{"compound": "Ta2NbMo5", "space_group": "I4/mmm", "method": "r2SCAN", "per-atom electron population of the occupied Ta(5d) states": 3.9, "Ta 5d-band center vs. EF (occupied states) [eV]": -2.27, "per-atom electron population of the occupied Nb(4d) states": 4.2, "Nb 4d-band center vs. EF (occupied states) [eV]": -2.28, "per-atom electron population of the occupied Mo(4d) states": 5.2, "Mo 4d-band center vs. EF (occupied states) [eV]": -2.28}